| formula | symmetry | system | theory | remark | CBM depth below vacuum [eV] | measured |
|---|---|---|---|---|---|---|
| Pb3SnSe4 | - | thin film exposing the (110) face, about 12 Å thick ({100} on the underlying cubic axes) | HISS | - | 3.24 | - |
| CoI3 | C2/m, #12 | ultrathin sheet, 1 layer | HSE | - | 4.15 | - |
| Mo3S2SeTe3 | Cm | sheet, 1 layer | r2SCAN+rVV10+SOC | doubtful | 4.25 | - |
| YHBrI | P-3m1, #164 | ultrathin sheet, 2 layers | HISS+SOC | - | 2.53 | - |
| Th2S2SeH2 | - | Ce atom occupying a Th lattice site (Ce_{Th}) in a sheet, 25% Ce | HSE | doubtful | 5.75 | - |
| FeAsTe | P21/c, #14 | (100) surface plane, 11.2 Å film | EV93 | - | 4.25 | - |
| Hf2S3Te | - | sheet | r2SCAN+SOC | doubtful | 4.95 | - |
| USbSe | P4/nmm, #129 | (100) surface plane, 4.1 Å film | r²SCAN | - | 4.42 | - |
| SrSO3 | P21/m | (010) surface, 10.5 Å film | r²SCAN | - | 1.49 | - |
| K2AgAuS2 | C2/m | (100) surface, 12.1 Å film | HSE03 | - | 1.73 | - |
| MgTe | Pmmn, #59 | (010) surface plane, 7.0 Å film | GGA-PBEsol | - | 3.45 | - |
| Cd3Hg2S2Te3 | Cm | (010) surface, 6.6 Å film | MS1 | - | 3.99 | - |
| Pb3SnS3Se | R3m, #160 | (11-20) surface plane, 4.2 Å film | HSE | - | 2.98 | - |
| CdTe | Pbca, #61 | (100) surface plane, 7.8 Å film | GGA-PBEsol | - | 4.41 | CdTe (F-43m): electron affinity 4.28 eV (p-type) |
| Cd5STe4 | Imm2 | (100) surface, 6.7 Å film | r²SCAN | - | 3.68 | - |
| Pb2STe | R3m | (11-20) surface, 6.4 Å film | HISS | - | 3.35 | - |